ordered AcOBr0.25Cl0.75 in I4mm
functional: LDA
remark: doubtful: it includes the strain energy of another functional's geometry
ΔE_mix vs. P4/nmm AcOBr and P4/nmm AcOCl: 5.347 meV/atom